Simulation summary

Formula	Symmetry	System	Functional	Calculated band gap [eV]	expt.
SnSi₃	#63	-1.5% biaxial strain in the (100) plane	DFT (PBEsol)	0.00	-
Zn₆SeSTe₄	#23	-2.4% biaxial strain in the (010) plane	HSE06 hybrid DFT	1.15	-
In₃Al₂P₂As₃	#160	on the lattice of In3Ga2P2As3	r2SCAN meta-GGA	1.08	-
MnPd7	Fm-3m	on the lattice of MnFe7	HSE06 hybrid DFT	0.00	-
KLaTi₂O₆	#12	-	SCAN	3.99	-
In₂Al₃PAs₄	#119	at 2 GPa	CAM-B3LYP	4.49	-
KTaO3	Pm-3m	+1.5% uniaxial strain along [110]	MGGAC	2.67	unstrained KTaO3 (perovskite, Pm-3m): band gap = 3.5 eV (approximate)
wurtzite GaN	P63mc	+6.75% shear strain between [1-100] and [11-20]	PBEsol+D4	1.75	unstrained GaN (2H, P63mc): band gap = 3.39 eV (direct)